compound	symmetry	theory	harmonic mean of the directional hole effective masses [m_0]
In1 N2 Sc1	Amm2, orthorhombic	DFT (PBEsol)	0.662